Calculated properties

When CHCCHCHCHCCH(ads) → CHCCHCHCHCC(ads) + H(ads) on the Rh(100) surface is calculated with harmonic transition-state theory on rev-vdW-DF2 (remark: this method missed its lab check on barriers), the log10 of the forward rate coefficient in s⁻¹ at 200 °C is 5.1, the log10 of the forward rate coefficient in s⁻¹ at 300 °C is 6.6, the log10 of the forward rate coefficient in s⁻¹ at 400 °C is 7.6 and the log10 of the reverse rate coefficient in s⁻¹ per surface site at 300 °C, for unit coverages of the reacting species is 7.3.
We ran harmonic transition-state theory on rev-vdW-DF2 on CH(ads) → C(ads) + H(ads) on Ir(111) covered with 3.9 N atoms nm⁻² (periodic surface cell of 1.03 square nanometres) (remark: this method missed its lab check on clean surfaces' barriers) and found that its log10 of the forward rate coefficient in s⁻¹ at 200 °C is 0.7, its log10 of the forward rate coefficient in s⁻¹ at 300 °C is 2.9, its log10 of the forward rate coefficient in s⁻¹ at 400 °C is 4.5 and its log10 of the reverse rate coefficient in s⁻¹ per surface site at 300 °C, for unit coverages of the reacting species is 8.6.
We ran harmonic transition-state theory on rev-vdW-DF2 on the reaction HCOOH* → COOH* + H* on Ru(10-15) precovered with 1.8 (Cp) per nm² (1.69 nm² cell) (remark: this method missed its lab check on clean surfaces' barriers; no saddle, as the path falls straight to the products) and found that its log10 of the forward rate coefficient in s⁻¹ at 200 °C is 13.0, its log10 of the forward rate coefficient in s⁻¹ at 300 °C is 13.1, its log10 of the forward rate coefficient in s⁻¹ at 400 °C is 13.1 and its log10 of the reverse rate coefficient in s⁻¹ per surface site at 300 °C, for unit coverages of the reacting species is 4.6.